NbP (I4$_1$md), freestanding 0.66 nm (112) film, 6 atomic layers, unlike faces with the top one Nb-terminated, with 3.4 O atoms/nm² adsorbed in an ordered layer on the top face | PBEsol on rescaled r²SCAN geometries | density of states at the Fermi energy per conductor atom 0.537 states/(eV atom)
NH$_2$/H-terminated Si(100)-(2×1) (one of each per dimer, all NH$_2$ on the same side of the dimer row), gain peak (mostly the umbrella of CH3 bonded to C) in the infrared difference spectrum (after less before, reacting groups only, field normal to the surface, 20 cm-1 line width) of the step N-H* + Hf(NEtMe)4 → N-Hf(NEtMe)3* + HNEtMe, 1.2 nm² cell | r²SCAN+rVV10 (remark: the product may have lower forms) | harmonic normal-mode frequency 1375 cm-1
2H-WS2 (P63/mmc) with Mn on 4.17% of the W sites (7.7×10²⁰ cm⁻³), bulk layered crystal, periodic array of neutral dopants, at the undoped r2SCAN+rVV10 lattice, site symmetry mm2, no spin-orbit coupling | r²SCAN on r²SCAN+rVV10 geometries (remark: not checked against measurements; another form is close in energy, and other methods may prefer it) | lowest majority-spin CBM sublevel shift (doped minus undoped) 0.031 eV | spectral weight of the lowest-energy component of the split conduction band edge E$_c$ for majority-spin electrons 64 % | dopant-induced energy shift of the second-lowest level arising from conduction-band-edge splitting in the majority-spin channel 0.223 eV | share of spectral weight in the second-lowest sublevel of the split CBM, majority spin 22 %
diffusion of Cl toward the bulk at the Ni/Si-terminated NiSi(111) surface, axes b < a < c, 1.3 Cl atoms/nm², from its most stable site on the surface to that 2.15 to 4.3 Å deep | BEEF-vdW + harmonic transition-state theory on rescaled rev-vdW-DF2 geometries and vibrations (remark: not checked against measurements; a whole plane shifted sideways, so it may depend on the slab's size; rough, as the saddle is mainly a motion of other atoms; the saddle leads to a state with a displaced host atom) | rate constant at 200 °C expressed as log₁₀(k/s⁻¹) -62.1 | rate constant at 300 °C expressed as log₁₀(k/s⁻¹) -49.2 | rate constant at 400 °C expressed as log₁₀(k/s⁻¹) -40.1
AlCl on Al/Rh-terminated RhAl(110) with 7.9 preadsorbed P atoms/nm², 1.01 nm² cell | rev-vdW-DF2 (remark: this method missed its lab check on clean surfaces; the surface itself rearranges; the layer rearranges into a lower form than its reference; the search may have missed a lower arrangement of the layer) | ΔE$_{ads}$ (negative for stable adsorption) -2.19 eV | shift in adsorption energy vs. the clean surface (positive if weaker) 0.85 eV
Ru (P6$_3$/mmc), H-O interstitial pair, 96-site supercell, 2.44 Å apart, sharing 2 host neighbours, H beside 6 Ru, O beside 4 Ru | RPBE on rescaled r²SCAN geometries (remark: not checked against measurements) | pair binding energy (positive when binding is favorable) -0.105 eV
single Ni adatom on α-cristobalite SiO2(101) with 2.4 OSiMe3 and 2.4 OH per nm², unreacted with the surface | r²SCAN+rVV10 (remark: this method missed its lab check; may include a change of the surface itself; an atom lies within the surface; rests on an intact structure that is metastable against reacting with the surface) | −E$_{ads}$, relative to the free atom (positive for stable adsorption) 1.54 eV
Al$_2$O$_3$(0001) (α phase, bare surface), band of the antisymmetric Si-C stretch of CH3 bonded to Si (mixed with the rock of CH3 bonded to Si; skeletal bend at Si bonded to two C, N and O; the higher in wavenumber of 2 such; one mode per cell) at the reacting site after the step SiMe2(NMe2)2 → SiMe2(NMe2)* + NMe2*, 1.4 nm² cell | rev-vdW-DF2 (remark: such values missed their lab check in r2SCAN+rVV10; other bonds also changed, which the equation doesn't show; the product may have lower forms) | harmonic normal-mode frequency 808 cm-1
zinc-blende Si$_{0.5}$Ge$_{0.5}$ (F-43m), $\mathrm{Zn_{i}}$ center, an ordered alloy, charge +1, spin 1/2, about Td symmetry, nucleus: Ge with 4 Si at 2.40 Å, 4.81 Å from the atom with the most spin, mean of 4 alike | DD-PBE0 on HSE06 geometries (remark: the isotropic part lacks core polarization) | ⁷³Ge isotropic HF parameter a -3.79 MHz | uniaxial part (A∥ − A$_{iso}$)/2 of the Ge-73 hyperfine tensor -0.06 MHz
amorphous HfO$_2$ surface with OH at an areal density of 6.7 nm⁻², Cl atom (bonded to Sn; accepting an H bond from O; one of 3 alike) of intact adsorbed SnCl4, coverage 0.84 per nm² | PBEsol ΔSCF on r²SCAN+rVV10 geometries (remark: its lab check passed, but had no case like this; one small patch, and a learned potential made the glass) | E$_B$(Cl 2p3/2) (adsorbate-free surface E$_{vac}$ = 0, calibrated to one experimental line) 203.15 eV
ZrSi2 (Cmcm), Zn on Zr's site | r²SCAN (remark: not checked against measurements) | Zn impurity formation energy, referenced to bulk Zn and bulk Zr 4.23 eV
m-ZrO$_2$, $\mathrm{Te_{O}}$ center, charge +1, spin 1/2, on the O site with 3 Zr at a mean 2.09 Å, about C1 symmetry, nucleus: O with 3 Zr at 2.11 to 2.37 Å and 1 Te at 2.40 Å, 2.4 Å from the atom with the most spin | r²SCAN on HSE06 geometries (remark: this charge is never the stable one) | ¹⁷O quadrupolar coupling constant C$_Q$ 1.93 MHz | atomic spin population (Voronoi partitioning) 0.156 electrons
wurtzite BeO (P63mc), interstitial As, charge +3, no free-carrier scattering, 1e20 defects/cm³, averaged over directions | r²SCAN + T-matrix and Boltzmann transport (remark: this method missed its lab check on dopants that give free carriers; the defect's scattering is probably a little low) | phonon thermal conductivity at 300 K with mean free paths limited to 20 nm by boundary scattering 31.5 W/m-K | phonon thermal conductivity at 300 K with mean free paths limited to 100 nm by boundary scattering 52.0 W/m-K | phonon thermal conductivity at 300 K with mean free paths limited to 1000 nm by boundary scattering 70.9 W/m-K
ordered Mg$_{0.125}$Zn$_{0.875}$Se (F-43m), $\mathrm{Ir_{Mg}}$ center, an ordered alloy | r²SCAN (remark: this charge state isn't settled) | Bader charge of the Ir atom in charge state +1 0.27 e
atomic N adsorbed on zinc-blende ZnS(110), with one H2S for each top Zn, a third of them split into SH and H, coverage 0.82 per nm² | RPBE-D3//r²SCAN+rVV10 (remark: not checked against measurements; the surface is metastable, as it has a lower form; at best metastable, as a reacted form is lower in r2SCAN+rVV10) | binding energy to the surface (negative if bound) -2.29 eV | adsorption energy referenced to half a gas-phase N$_2$ molecule 2.76 eV
In dangling bond (backed by two P and one O) with Si in place of the In near the interface of Al2O3 on In-terminated InP(001), 0.4 Å into the InP from interface 1, the upper cation-terminated (001) face of InP against Al2O3 | r²SCAN (remark: one site in one model; the defect moves or rebonds away from this site; the same calculation in HSE06 missed its lab check) | energy of the +2/+1 transition level relative to the valence-band edge of InP 0.53 eV
gaseous PO2Br, name: bromodioxophosphorus | G0W0@ωB97X-D3(BJ)//ωB97X-D3(BJ) | binding energy of the occupied level numbered 1 from the HOMO, degenerate sets counted once 12.0 eV | binding energy of the occupied level numbered 2 from the HOMO, degenerate sets counted once 12.7 eV | binding energy of the occupied level numbered 3 from the HOMO, degenerate sets counted once 13.1 eV | binding energy of the occupied level numbered 4 from the HOMO, degenerate sets counted once 13.1 eV | binding energy of the occupied level numbered 5 from the HOMO, degenerate sets counted once 13.5 eV | binding energy of the occupied level numbered 6 from the HOMO, degenerate sets counted once 15.5 eV
amorphous ternary oxide containing indium and zinc in a mole ratio of 5 to 1, 11 O atoms (those within 4 Å of the defect) at an O vacancy (charge +2; the missing O was bonded to 4 In; nearest metals In at 2.0 Å, In at 2.5 Å, In at 2.9 Å, In at 3.0 Å and Zn at 3.2 Å) | r²SCAN (remark: not checked against measurements; a learned potential made the glass; includes a lasting rearrangement of the glass; without the cell's charged background, about 0.2 eV higher per unit of positive charge) | average O 1s XPS binding-energy shift (initial-state approximation, referenced to the same atoms without the defect) -0.05 eV
vapor-phase ligand metathesis of SnCl$_2$ with SiH(CH$_3$)$_3$ giving SnHCl and SiCl(CH$_3$)$_3$ | ωB97M-V//ωB97X-D3(BJ) | Eckart transmission coefficient for the highest-energy transition state at 100 °C 1 | Eckart transmission coefficient for the highest-energy transition state at 200 °C 1 | Eckart transmission coefficient for the highest-energy transition state at 300 °C 1 | Eckart transmission coefficient for the highest-energy transition state at 400 °C 1
rutile SnO$_2$ (P4$_2$/mnm), $\mathrm{C_{O}}$ center, charge +3, spin 1/2, about C1 symmetry, nucleus: O with 3 Sn at 2.04 to 2.06 Å, 2.67 Å from the atom with the most spin | PBEsol on HSE06 geometries (remark: this charge is never the stable one; a lower, rearranged state exists) | ¹⁷O Fermi contact term -20.8 MHz | electron–nuclear dipolar coupling constant T for ¹⁷O (A∥ = A$_{iso}$ + 2T) -8.86 MHz | ¹⁷O quadrupolar coupling constant C$_Q$ 6.43 MHz | atomic spin population (Voronoi partitioning) 0.057 electrons
hydroxylated anatase TiO2(001), with 4.7 terminal OH per nm², band of the bend of OH bonded to Ti (mixed with the Ti-O stretch of OH bonded to Ti; the 2nd highest in wavenumber of 4 such; 2 modes per cell), 1.3 nm² cell | rev-vdW-DF2 (remark: such values missed their lab check in r2SCAN+rVV10; the real surface's full reconstruction is left out) | mean harmonic wavenumber weighted by IR intensity 878 cm-1
amorphous oxide with a metal composition of In:Ga:Zn = 1:3:6, O atom (bonded to 1 In, 1 Ga and 1 Zn; to 1 In, 1 Ga and 2 Zn without the defect; 2.67 Å from the defect) at an O vacancy holding one H (charge -1; as H on metal; the missing O was bonded to 1 In, 1 Ga and 2 Zn; nearest metals Zn at 1.6 Å, Zn at 1.8 Å, Ga at 2.2 Å, In at 2.3 Å and Zn at 2.6 Å) | HSE06 on r²SCAN geometries (remark: such values missed their lab check; a learned potential made the glass; it may ionize in a larger cell; metals trap two of the electrons, and in HSE06 such forms are almost never as stable as charge +1) | oxygen-17 quadrupolar coupling C_Q -5.67 MHz
clean wz-ZnO(10-10) surface, F atom (in ClF2; bonded to Cl, and to Zn of the surface) of reacted ClF3 (split into ClF2 (on O and Zn) and F (on Zn)), coverage 0.75 per nm² | r²SCAN ΔSCF on r²SCAN+rVV10 geometries (remark: its lab check passed, but had no case like this; other products may be lower; less sure, as electrons probably drifted into a level that the hole pulls down) | E$_B$(F 1s) (adsorbate-free surface E$_{vac}$ = 0, calibrated to one experimental line) 689.83 eV
a Ga vacancy near the interface of pseudomorphic Al0.5Ga0.5N on GaN(0001), 1.6 Å into the GaN from interface 2, the N face, (000-1), of GaN against Al0.5Ga0.5N, at a site bonded to 4 N | TASK (remark: one site in one model; shallow levels aren't counted; the defect moves or rebonds away from this site) | most stable defect charge state with the Fermi energy at the valence-band maximum of GaN 3 e | charge state with the lowest formation energy for E$_F$ at the CBM of GaN -3 e